[PBEsol] Sn4Se3S [Pm-3m, cubic]: highest phonon frequency at q = 0 for the cell used in the calculation = 96.20 cm⁻¹